Al9CrO12(BO3)2 (P1, no. 1)
functional: r2SCAN+U and HSE06
remark: signs depend on the cell's orientation
piezoelectric modulus e31: 0.05 C m⁻²
piezoelectric modulus e32: 0.01 C m⁻²
piezoelectric modulus e33: -0.03 C m⁻²
piezoelectric modulus e34: 0.11 C m⁻²
piezoelectric modulus e35: 0.03 C m⁻²
piezoelectric modulus e36: 0.00 C m⁻²